With DFT-r2SCAN, we obtain for Ti2NbVO8 [Cm] a magnetization M of 0.17 μB/atom.